Calculated properties

crystal  symmetry  system  functional  remark  result
clean Ru(0001) surface  -  Al atom (bonded to N, and to 3 Ru of the surface) of intact adsorbed AlH3(NMe3), coverage 0.99 × 10¹⁴ cm⁻²  r2SCAN+rVV10  -  bond distance R(Al–N) 1.98 Å; adsorbate–surface Al–Ru bond length 2.42 Å; height above the topmost non-hydrogen atom of the adsorbate-free surface 1.8 Å
amorphous InGaZnO₄ (a-InGaZnO₄)  -  Ga atom (bonded to 4 O; 2.92 Å from the defect) at an O vacancy holding one H (charge -1; as H on metal; the missing O was bonded to 1 In, 2 Ga and 1 Zn; nearest metals Zn at 1.9 Å, Ga at 1.9 Å, In at 2.5 Å, Ga at 2.9 Å and Ga at 3.1 Å)  r2SCAN  not checked against measurements; a learned potential made the glass; it may ionize in a larger cell; metals trap two of the electrons, and in HSE06 such forms are almost never as stable as charge +1; includes a lasting rearrangement of the glass; without the cell's charged background, about 0.2 eV higher per unit of positive charge; with the core hole its sign may differ  Ga 1s binding energy shift without final-state effects, relative to the Ga average in the defect-free film 0.09 eV; initial-state chemical shift of the Ga 1s XPS binding energy from the same atom's defect-free value 0.13 eV
bare NiSi(010), in the setting Pnma, whose b is the shortest axis  -  C atom (bonded to O and Cr; one of 5 alike) of intact adsorbed Cr(CO)6, coverage 0.89 per nm²  r2SCAN ΔSCF on r2SCAN+rVV10 geometries  not checked against measurements; the thin slab distorts; the surface is metastable, as it has a lower form; at best metastable, as a reacted form is lower; a charge-transfer final state, so the main line may lie higher  C 1s CLS with the bare substrate's work function added, vs. gaseous Cr(CO)₆ (C site bonded to O and Cr) -2.78 eV; final-state (screening) part of the C 1s shift (relative to C bonded to O and Cr in gaseous Cr(CO)6, after adding the adsorbate-free surface's work function) -2.32 eV
zinc-blende carborundum  -  substitutional Cr impurity at the C site, 1 × 10²⁰ defects per cm³ in the +2 charge state, 2 unpaired spins each, chromium displaced to an interstitial-like position next to its vacated site, excluding scattering by free carriers  HSE06 (partly with r2SCAN force constants) + T-matrix and Boltzmann transport  the same calculation in r2SCAN missed its lab check on dopants that give free carriers; the defect's scattering is probably a little low; leaves out scattering by the defect's spin or reorientation; may not be converged in the phonon mesh; from a small supercell, whose images affect the defect strongly; the force constants are rough  lattice thermal conductivity κL at 300 K for a boundary mean free path of 20 nm 25.1 W/m·K; lattice thermal conductivity κL at 300 K for a boundary mean free path of 100 nm 45.6 W/m·K; lattice thermal conductivity κL at 300 K for a boundary mean free path of 1000 nm 67.1 W/m·K
tetragonal Pt₂Si (diplatinum silicide)  I4/mmm, #139  substrate-free layer, 0.61 nm thick, parallel to the (112) plane, 3-atomic-layer-thick film  PBEsol + non-self-consistent spin-orbit coupling on rescaled r2SCAN geometries  -  DOS at EF 0.249 states/(eV atom)
amorphous In-Ga-O with In:Ga = 1:1  -  O atom (neighbours In at 2.22 Å (which has 5 O), In at 2.24 Å (5 O), Ga at 2.24 Å (5 O), In at 2.30 Å (5 O); 2.42 Å from the defect) at an O vacancy (charge +2; the missing O was bonded to 2 In and 1 Ga; nearest metals In at 1.9 Å, In at 2.3 Å, Ga at 2.6 Å, Ga at 3.1 Å and In at 3.2 Å)  LAK ΔSCF on r2SCAN geometries  not checked against measurements; a learned potential made the glass; without the cell's charged background, about 0.2 eV higher per unit of positive charge  O 1s core-level binding energy shift relative to the O average in the defect-free film 0.01 eV
gaseous Si(OMe)4  -  name: tetramethoxysilane  G0W0@ωB97X-D3(BJ)//ωB97X-D3(BJ)  not checked against measurements  IE of occupied level 13, numbered from the top with degenerate levels merged 22.4 eV; IE of occupied level 14, numbered from the top with degenerate levels merged 23.0 eV; IE of occupied level 15, numbered from the top with degenerate levels merged 31.0 eV; IE of occupied level 16, numbered from the top with degenerate levels merged 32.0 eV
bare ZnO(10-10) in the wurtzite structure  -  ordered monolayer of the phosphonic acid C12H24F3O3P (R-PO(OH)2 → RPO3H* + H*, R = 12,12,12-trifluorododecyl, H* on a surface anion), grafting density 2.39 molecules/nm², 2 per simulation cell  rev-vdW-DF2  protons moved, so the layer isn't quite the equation's product  tail gauche bond count 0 per cell; ⟨N_bonds⟩ (molecule–surface) 2 per molecule; mean bond length between adsorbate O and surface Zn 1.94 Å
F on O's site in amorphous In-Ga-Zn oxide (In:Ga:Zn = 1:2:1)  -  at an O site originally bonded to Ga at 1.85 Å, Zn at 1.94 Å, In at 2.27 Å  HSE06  a learned potential made the glass; not checked against measurements; one site in one model  Fermi level, counted upwards from the conduction band minimum, at which the ion takes two electrons and parts into a neutral O vacancy and a distant ion (charge +1) 0.45 eV
(110) face of In₀.₅Ga₀.₅As with no preadsorbed species  -  etch step HBr(g) → Br (on 1 In) + H (on 1 As) (HBr splitting its H-Br bond, starting over In and As), lateral cell size: 1.46 nm²  r2SCAN+rVV10  its k-points omit Γ, so the gap may be too wide; the alloy is an ordered stand-in  calculated electronic gap of the starting thin slab model, counting surface states 1.64 eV; calculated thin-slab band gap including surface states with the products adsorbed 1.62 eV
free-standing (100) slab of polar orthorhombic (Pca21) HfO₂ with 6 cation layers  -  polarization ∥ c, clean 1 × 2 supercell (51 Å²), 1 Ce in place of Hf, middle layers  LDA on r2SCAN+rVV10 geometries  not checked against measurements  dopant solution energy per Ce atom, fluorite CeO₂ consumed and monoclinic HfO₂ released 0.581 eV per Ce; absolute change in vacuum-level offset upon doping 0.09 eV
amorphous SiOCN containing 11 atomic percent hydrogen (modeled as Si₄₀O₄₀N₁₈C₁₀H₁₄)  -  reaction Si-O + HBr → Si-Br + H-O of one molecule with one Si-O bond, attack on one representative Si center with 2 O, 1 N and 1 C neighbors, breaking its 1.61 Å bond to the O that bridges 2 Si at 152°  r2SCAN+rVV10  the glass is a bond-switching model  zero-point correction ΔE_ZPE for the intact molecule adjacent to the bond before reaction (vs. isolated molecule and pristine glass) 0.04 eV